Calculated properties

crystal & symmetry & system & method & remark & result \\
\hline
α-cristobalite SiO2(101) with 4.9 single silanols per nm² & - & band of the antisymmetric Si-O stretch of O bonded to two Si (2 modes per cell) at the reacting site after the step O-H* + SiPh(OMe)3 → O-SiPh(OMe)2* + MeOH, 1.6 nm² cell & GGA-PBEsol & another conformer than in r2SCAN+rVV10; the product may have lower forms & mean length of the stretching bonds 1.622 Å \\
4H-SiC & P63mc & P on C's site next to a vacancy of C, on the hexagonal site of C and the quasi-cubic site of C, net spin 0 μB at charge +1 and 1 μB at charge 0 & r2SCAN + one-dimensional multiphonon theory with HSE06 coupling & one charge is never the lowest (negative U); from an extrapolated curve; other routes probably dominate; such values missed their lab check badly, and real capture can be far faster & direct multiphonon capture cross-section at 300 K (electron capture at charge +1) 1.6e-15 cm²; direct multiphonon capture cross-section at 300 K (hole capture at charge 0) 8.2e-20 cm² \\
Ti solute at the Σ17(410)[001] STGB in fcc Cu & - & GB solute coverage = 1.26 atoms nm⁻² & GGA-PBEsol & the same calculation in r2SCAN missed its lab check & segregation energy from its most stable site in bulk Cu (negative if bound) (most stable site) -0.81 eV \\
the first transition state in the aqueous cleavage of the Si-C bond of Si(OH)3-CH3 (a cluster model of a low-k organosilicate) by HF & - & 6 further explicit waters, etchant at 1 mol/L, associative path; at this point: Si-F forms and H transfer & ωB97M-V/SMD//B3LYP-D4 & - & Si-C Wiberg bond order (bond to the leaving group) 0.80; intrinsic atomic orbital charge on the central Si 1.80 e; intrinsic atomic orbital charge on the leaving C -0.92 e; Si-F Wiberg bond order (forming bond) 0.23 \\
bare GaN(10-10) & - & surface Ga atom (bonded to 3 N, and to O of the adsorbate; level with the adsorbate-free surface's top heavy atom) beside intact adsorbed W(CO)6, coverage 1.01 per nm² & r2SCAN+rVV10 & at best metastable, as a reacted form is lower & shortest bond length Ga-N 1.86 Å; longest bond length Ga-N 1.94 Å; bond length Ga-O (to the adsorbate) 2.05 Å \\
monocation [Fe(C₂H₈N₂)(OH)(H₂O)₃]⁺ in water solution & - & distorted octahedral, quintet, ligand bound by 2 amine N; ligand, in any protonation state: ethylenediamine & ωB97M-V/SMD//B3LYP-D4 with no outer waters & - & HOMO energy -8.021 eV; LUMO energy (may be a diffuse state) 0.541 eV; continuum solvation energy -318.0 kJ/mol; dipole moment (about the center of mass) 7.51 D \\
C1 Ta2 & P3̄m1, No. 164 & palladium interstitial defect & r²SCAN & - & Bader charge of Pd -1.56 e; magnetic moment of Pd 0 μB; relaxation volume 19.8 Å³; shortest Pd-Ta distance 2.31 Å \\
layered-hexagonal AlN (constrained flat) with O at a 6.25% anion-site fraction and cation vacancies at a 2.08% cation-site fraction for charge balance & - & clamped to the wurtzite phase's (0001) plane at -2% biaxial strain, Al47N45O3 cell & DFT-LDA & not checked against measurements & energy relative to the wurtzite film 537.8 meV per formula unit \\
reaction Si₂H₆* → 2 SiH₃* on Si-terminated NiSi₂(111) precovered with 15.6 Si per nm² & - & slab area 1.15 × 10⁻¹⁴ cm² per cell & RPBE//rev-vdW-DF2 & - & energy of the transition state relative to the gas-phase reactant 1.56 eV; energy of the transition state less that on the clean surface, both relative to the gas 0.29 eV \\
elementary step CH₃OH* → CH₃O* + H* on PF₃-covered Ir(111) with 2.9 preadsorbed PF₃ per nm² & - & slab area 1.03 × 10⁻¹⁴ cm² per cell & harmonic transition-state theory on rev-vdW-DF2 & this method missed its lab check on clean surfaces' barriers; any barrier to entering the layer is left out & log10 of the reaction probability per collision from the gas (300 °C, if the layer doesn't block it) -3.6 \\
AlBrI* → AlI* + Br* step on Al-terminated D0₂₃-ZrAl₃(110) & - & - & harmonic transition-state theory on rev-vdW-DF2 & this method missed its lab check on barriers & log10 of the forward rate constant in s⁻¹ (200 °C) 9.6; log10 of the forward rate constant in s⁻¹ (300 °C) 10.1; log10 of the forward rate constant in s⁻¹ (400 °C) 10.5; log10 of the backward rate constant in s⁻¹ (300 °C, per site at unit coverages) 11.1 \\
Pd in place of one Mo atom 0.1 Å below the Mo/Si-terminated tetragonal MoSi2(110) surface & - & - & rev-vdW-DF2 & - & height of Pd above the clean surface's top atoms -0.27 Å; displacement of Pd from the lattice site 0.17 Å; distance from Pd to the nearest Si 2.46 Å; Bader charge of Pd -0.78 e; largest displacement of a host atom 0.11 Å \\
HfZrO4 & Cmmm & interstitial Au & r²SCAN & the spin is unsure; a lower state may be missing & unpaired electrons (charge +5) 0.0; unpaired electrons (charge +4) 1; unpaired electrons (charge +3) 0.0; unpaired electrons (charge +1) 0.0; unpaired electrons (charge -1) 0.0; local moment on the Au atom (charge +4, in its PAW sphere) 0.33 μB \\
cyclo[CCCH₂CHCHCHCHCH₂] adsorbed on an Al/Cu-terminated θ-CuAl₂(101) slab & - & - & optB88-vdW//rev-vdW-DF2 & the same calculation in rev-vdW-DF2 missed its lab check & formation energy (against CH4(g) and H2(g)) 9.05 eV \\
luzonite Ga3AlAs4 & P-43m & I on As's site, an ordered alloy, with the pure elements as reservoirs & HSE & not checked against measurements & formation energy with Fermi level in mid gap 1.82 eV; most stable charge with Fermi level in mid gap 2 e; formation energy with Fermi level at valence band top (charge +2) 0.15 eV; formation energy with Fermi level at valence band top (charge 0) 3.04 eV \\
gaseous Mo(cyclo[CH2CHCHCHCHCHCH])(Si(OH)3)2(CO)2 & - & - & ωB97X-D3(BJ) & - & dipole moment 4.31 D \\
rutile SnO2 & P42/mnm & Cu on Sn's site, net spin 3 μB at charge 0 and 2 μB at charge -1 & HISS + one-dimensional multiphonon theory with HSE06 coupling & the spin is unsure; from an extrapolated curve; other routes probably dominate; such values missed their lab check badly, and real capture can be far faster & direct multiphonon capture cross-section at 300 K (electron capture at charge 0) 6.1e-24 cm² \\
amorphous oxide of Ga and Zn in the atomic ratio 1:5 & - & Zn atom (neighbours O at 1.89, 1.96 and 2.09 Å; H at 1.69 Å; nearest metal Zn at 2.71 Å; 1.69 Å from the defect) at an O vacancy holding one H (charge 0; as H on metal; the missing O was bonded to 1 Ga and 2 Zn; nearest metals Ga at 1.8 Å, Zn at 1.9 Å, Zn at 1.9 Å, Zn at 3.2 Å and Zn at 3.3 Å) & HSE06 on r2SCAN geometries & not checked against measurements; a learned potential made the glass; it may ionize in a larger cell; the isotropic part lacks core polarization; this form is never the stable one in HSE06 & isotropic ⁶⁷Zn hyperfine coupling 7.9 MHz; principal ⁶⁷Zn hyperfine value (smallest in size) 4.8 MHz; principal ⁶⁷Zn hyperfine value (middle in size) 7.1 MHz; principal ⁶⁷Zn hyperfine value (largest in size) 11.7 MHz \\
reaction of the H₂PO₄⁻ anion with Ti(OH)₃–OTi(OH)₃ (model compound for TiO₂) that cleaves the Ti–O linkage in water & - & plus 3 explicit H2O, etchant conc. 1 M, route beginning with attachment of the incoming group to the metal & ωB97M-V/SMD//B3LYP-D4 & this method missed its lab check; the change with temperature is unreliable; the metal has fewer neighbors than in many solids, so may react far more easily than its film; the metal may hold too few waters; ωB97M-V's barriers on metals are below measured ones; forms with a further bridge, which can be much lower, were left out & Gibbs energy barrier at 80 °C (largest rise from the reactants or any minimum reached first, even off the path) 51.4 kJ/mol; log10 of the Eyring rate per bond in s⁻¹ (80 °C, 1 mol/L of etchant) 5.3; Gibbs energy barrier at 160 °C (largest rise from the reactants or any minimum reached first, even off the path) 52.2 kJ/mol; log10 of the Eyring rate per bond in s⁻¹ (160 °C, 1 mol/L of etchant) 6.7 \\
slab of AlN(0001) passivated with OH on ¾ of its uppermost Al atoms and H₂O on the remaining ¼, at an added HF coverage of 8.0 per nm² & - & periodic surface cell, 1.00 nm² in area & r2SCAN+rVV10 & a rebuilt layer, which a real surface needn't reach; the polar slab has an unscreened field; the starting surface has a lower form & mean Bader charge before the modification (surface N bonded to 1 H of the added atoms) -2.49 e; mean Bader charge after the modification (surface N bonded to 1 H of the added atoms) -2.06 e; mean length of the intact back bonds to Al before the modification (surface N bonded to 1 H of the added atoms) 1.883 Å; mean length of the intact back bonds to Al after the modification (surface N bonded to 1 H of the added atoms) 1.888 Å \\
gas-phase abstraction TaH3Cp2 + Br → TaH2Cp2 + HBr & - & - & ωB97M-V//ωB97X-D3(BJ) & this method missed its lab check on transition metals' reaction enthalpies; strong spin-orbit coupling is left out & reaction enthalpy at 298 K -99.1 kJ/mol; Gibbs energy of reaction at 100 °C and 1 bar -110.7 kJ/mol; Gibbs energy of reaction at 200 °C and 1 bar -113.8 kJ/mol; Gibbs energy of reaction at 300 °C and 1 bar -116.9 kJ/mol; Gibbs energy of reaction at 400 °C and 1 bar -119.9 kJ/mol \\
the reactant complex of the gas-phase protolysis Hf(N(CH3)2)4 + H2O2 → Hf(N(CH3)2)3(OOH) + HN(CH3)2 & - & singlet & ωB97X-D3(BJ) & - & Hf-N distance (bond that the reaction breaks) 2.13 Å; Hf-N Mayer bond order (bond that the reaction breaks) 0.80; H-O distance (bond that the reaction breaks) 1.02 Å; H-O Mayer bond order (bond that the reaction breaks) 0.85; Hf-O distance (bond that the reaction forms) 2.51 Å; Hf-O Mayer bond order (bond that the reaction forms) 0.33 \\
C1 Zr1 & Fm3̄m, No. 225 & cadmium-on-zirconium substitution, element-rich limits at μi = μi(pure element) or where a vacancy formation energy reaches zero, other compounds neglected & optB86b-vdW on r2SCAN geometries & not checked against measurements & solution energy (Zr-rich, Cd from bulk Cd) 6.14 eV; solution energy (C-rich, Cd from bulk Cd) 4.95 eV \\
a shorted capacitor of polar (Pca21) Hf0.5Zr0.5O2 (001) between Ta-ended TaN(111) electrodes & - & 8 cation planes thick, ordered alloy, rock-salt TaN strained to fit the film, abrupt single-domain model, polarization counted from cubic fluorite, with 1/2 O added and 1/2 H added for each outermost cation at its top interface, polarized toward the top interface & LDA on r2SCAN+rVV10 geometries & not checked against measurements; an electrode reconstructed & out-of-plane electric field in the film (negative if it opposes the polarization) 1.7 MV/cm \\
Si₃H₈* → SiH₃SiHSiH₃* + H* step on Si-terminated CoSi₂(111) at an N,N'-diisopropylacetamidinate (iPr-amd) precoverage of 1.3 nm⁻² & - & 1.49 nm² cell, iPr-amd: N,N'-diisopropylacetamidinate & optB88-vdW//rev-vdW-DF2 & the same calculation in rev-vdW-DF2 missed its lab check on clean surfaces' barriers; an adsorbed state may be short-lived & reverse activation barrier from the separately adsorbed products 1.46 eV \\
gaseous MoCl4(OiPr) & - & name: tetrachloro(isopropoxo)molybdenum & G0W0@ωB97X-D3(BJ)//ωB97X-D3(BJ) & not checked against measurements & binding energy of occupied level 1 (counted from the highest, with levels of like energy grouped) 9.1 eV; binding energy of occupied level 2 (counted from the highest, with levels of like energy grouped) 10.4 eV; binding energy of occupied level 3 (counted from the highest, with levels of like energy grouped) 10.7 eV; binding energy of occupied level 4 (counted from the highest, with levels of like energy grouped) 11.0 eV; binding energy of occupied level 5 (counted from the highest, with levels of like energy grouped) 11.2 eV; binding energy of occupied level 6 (counted from the highest, with levels of like energy grouped) 11.3 eV \\
C1 Hf1 & Fm3̄m, No. 225 & pure shear stress on the (111) plane in the [112̄] direction & r²SCAN & this method missed its lab check; in r2SCAN an instability sets in before the peak & ideal shear strength (first peak of the true stress) 56.6 GPa; ratio of the ideal strength to the shear modulus 0.279 \\
amorphous oxide of Ga and Zn in the atomic ratio 1:1 & - & O atom (of those within 4 Å) whose 1s level changes most at an O vacancy (charge +2) & r2SCAN with half a core hole & such values missed their lab check; a learned potential made the glass; most sites include a lasting rearrangement of the glass & scatter (1σ) of the shift of the centroid of the O K-edge absorption (over 36 sites) 0.28 eV; shift of the centroid of the O K-edge absorption (relative to the same atom without the defect, mean over the 12 sites where it's bonded to 2 Ga and 1 Zn) 0.01 eV; shift of the centroid of the O K-edge absorption (relative to the same atom without the defect, mean over the 3 sites where it's bonded to 2 Ga and 2 Zn) -0.18 eV; shift of the centroid of the O K-edge absorption (relative to the same atom without the defect, mean over the 5 sites where it's bonded to 3 Ga) -0.20 eV; shift of the centroid of the O K-edge absorption (relative to the same atom without the defect, mean over the 5 sites where it's bonded to 3 Ga and 1 Zn) -0.13 eV; shift of the centroid of the O K-edge absorption (relative to the same atom without the defect, mean over the 7 sites where it's bonded to 1 Ga and 2 Zn) 0.01 eV \\
Ga1 Sb1 & F4̄3m, No. 216 & S_Sb at the Sb core of the 30° Shockley partial dislocation, Burgers vector 1/6⟨112⟩, line along ⟨110⟩, glide plane (111), core structure: glide set, with its core atoms paired along the line, one defect per 17.3 Å of line & HSE06 on r2SCAN geometries & not checked against measurements; includes the potential of a charged line, which depends on the cell; an electronic state is unsure & transition level above the bulk valence band (+1/-1, at the core) 0.14 eV \\
the reaction CCHCHCC* → CCHCHC* + C* on Rh(100) & - & - & RPBE//rev-vdW-DF2 & - & activation barrier from the adsorbed reactant 0.99 eV \\
single-layer SnS-type Si₂SSe with upper Si/S and lower Si/Se atoms & - & in a form that is relaxed from a start with the two planes slid opposite ways, and the metals close together between the chalcogens, on the polar form's lattice & DFT-LDA & not checked against measurements; the gap closes away from the polar form, so it's sensitive to the k-mesh; the gap closes, so it's sensitive to the k-mesh & energy relative to the polar form -865.70 meV per 4-atom cell \\
gas-phase ligand exchange between ScHCl₂ and SiH₄ to form ScH₂Cl and SiH₃Cl & - & - & collision-limit rate theory on ωB97M-V//ωB97X-D3(BJ) & not checked against measurements; no saddle was found, and the real rate may be far lower & log10 of an upper bound on the rate constant in cm³ molecule⁻¹ s⁻¹ (100 °C, high-pressure limit) -27.9; log10 of an upper bound on the rate constant in cm³ molecule⁻¹ s⁻¹ (200 °C, high-pressure limit) -23.7; log10 of an upper bound on the rate constant in cm³ molecule⁻¹ s⁻¹ (300 °C, high-pressure limit) -21.0; log10 of an upper bound on the rate constant in cm³ molecule⁻¹ s⁻¹ (400 °C, high-pressure limit) -19.1 \\